Relaxed structures from a DFT study of the gas-phase protolysis HfCl3F + HF → HfCl2F2 + HCl

They can include metastable forms and fragments. Learned potentials proposed many of the starting structures.

The reactants' complex (3 Cl, 2 F, 1 H and 1 Hf atoms, singlet), relaxed in ωB97X-D3(BJ):
7
pbc="F F F"
Hf 0.072 0.239 0.606
Cl 1.892 0.252 -0.935
Cl -1.669 1.739 0.225
Cl -0.57 -1.821 1.484
F 0.94 1.026 2.079
F -0.733 -0.751 -1.48
H 0.068 -0.683 -1.979
